DFT results

When a Si dangling bond (backed by three Si) near the interface of SiO2 on Si(001) (model 3) (0.8 Å into the Si from interface 2, total charge +1, reaction: Si-H + H in a bond of the channel → bare Si + H2) is calculated with r²SCAN + harmonic transition-state theory (remark: one path at one site in one model; the H2 is bound to the site; the reactants have a lower arrangement; only H's modes are counted; no tunnelling; the same calculation in HSE06 missed its lab check), the deuterium kinetic isotope effect (k$_{H}$/k$_{D}$) on the forward rate constant at 125 °C is 2.0 and the deuterium kinetic isotope effect (k$_{H}$/k$_{D}$) on the forward rate constant at 400 °C is 1.7.